Calculations on the (100) In₅P₄As surface [I4̄, tetragonal] (9.3 Å thick) with HLE16 yield an ionisation energy of 5.36 eV.
Calculations on the (110) Sr₂Nb₂O₇ surface [C2/m, monoclinic] (16.9 Å thick) with DFT (PBEsol) yield an ionisation energy of 6.21 eV.
With r2SCAN meta-GGA, we obtain for the (001) Y₆CoBr₁₀ surface [P1̄, triclinic] (8.4 Å thick) an ionisation energy of 4.22 eV.
Calculations on an atomically thin sheet of InNbO₃ [R3̄, rhombohedral] (number of layers: 2) with DFT-LDA yield an ionisation energy of 4.33 eV.